Compound  Space group  Case  Functional  Electronic density of states near the Fermi level (within about 0.2 eV) [states/eV per atom]  Spin polarisation in the vicinity of the Fermi level [%]  Maximum local spin moment [μB]
TaFe2Pt(100) surface  I-4m2  5.6 Å film  HSEsol  0.570  -25.70  3.283